Simulation summary

At the optB88-vdW//r²SCAN+rVV10 level, MoO2Cl2 adsorbed on a full inhibitor layer of aniline (bound by aniline → C6H6N* + H*; 1.7 per nm²), less one molecule per cell, on HfO2 (amorphous, bare surface) (in-plane cell area 1.19 nm²) (remark: not checked against measurements; one patch of a glass that a learned potential made; the reference layer relaxed to a lower form) shows a molecular adsorption energy (negative if bound) of -1.92 eV.
According to ωB97M-V//r²SCAN+rVV10, GaCl3 adsorbed on a full inhibitor layer of (dimethylamino)trimethylsilane (bound by SiMe3(NMe2) + H* → SiC3H9* + C2H7N; 2.8 per nm²) on amorphous SiO2 with 4.1 OH per 100 Å² of surface (in-plane cell area 1.45 nm²) (remark: not checked against measurements; one patch of a glass that a learned potential made; the slab has a lower form) has a molecular adsorption energy (negative if bound) of -0.68 eV.